Simulation summary

r²SCAN+rVV10 run on pristine Cu(110), MoO2Cl2 adsorbed on a full inhibitor layer of (dimethylamino)trimethylsilane (bound by SiMe3(NMe2) → SiC5H14N* + ½ H2; 1.9 per nm²), 1.08 nm² cell finished: nearest-neighbour distance from the molecule's O to surface Cu = 1.89 Å, minimum Mo(molecule)–C(inhibitor) distance = 2.18 Å, z(Mo, precursor) − z(top heavy atom, undisturbed layer) = -1.2 Å, Q_Bader(adsorbate) = -0.64 e